Q: What does LAK give for Sc2PdAuAg2 (Amm2) (remark: doubtful: it includes the strain energy of another functional's geometry)?
A: The mixing energy relative to ScAuAg and ScPdAg in the I4mm structure is -3.681 meV atom⁻¹.